Simulation summary

Rb2KAs2Cl9 [P321] | r²SCAN+rVV10 | absolute value of the nuclear quadrupole coupling constant of potassium: 0.854 MHz | max. NQR freq. (K): 0.427 MHz | EFG tensor eigenvalue Vzz for As: -3.98 ×10²¹ V/m² | As quadrupolar asymmetry parameter ηQ: 0.00 | absolute value of the nuclear quadrupole coupling constant of arsenic: 29.9 MHz | max. NQR freq. (As): 15.0 MHz
KTlCu2Cl4 [I222] | r²SCAN+rVV10 | ΔHf: -1.17 eV atom⁻¹
scheelite holmium chromate | HSE (remark: 4f levels left out) | calculated Eg (direct): 2.63 eV
Sr3NiAg [C2/m] | r²SCAN | average Sr Bader charge: 0.99 e | average Ni Bader charge: -1.31 e | average Ag Bader charge: -1.67 e